| compound | symmetry | theory | calculated band gap [eV] |
|---|---|---|---|
| La1 Li1 Rh1 Si2 | F222, No. 22 | HSE03 | 0.00 |